DFT results

crystal, case, theory, remark, work function Φ of the uncoated substrate [eV]
bare Al(111), "ordered monolayer of the phosphonic acid C8H19O3P (R-PO(OH)2 → RPO3H* + ½ H2, R = octyl), 3.63 molecules per nm², 1 per cell", r²SCAN+rVV10 on rev-vdW-DF2 geometries, not checked against measurements, 4.17